{"formula": "Co4CuAl5", "sg": "P4/mmm", "case": "Sn(Al) defect (site 1 of 3), 10% Sn substitution", "xc": "BEEF-vdW", "near-Fermi-level density of states (DOS, window half-width ≈ 0.4 eV) [states/eV per atom]": 0.494}